Computed values

[DFT-PBEsol] H at the asymmetric 52.2° grain boundary (3 -4 0)/(2 -11 10) (Σ75) in fcc Cu, lowest arrangement found, 2.09 solute atoms per nm² (remark: not checked against measurements; the solute changed the boundary's structure; may depend on the cell's size): Ē_seg per solute atom from the most stable bulk Cu site, negative if bound = -0.31 eV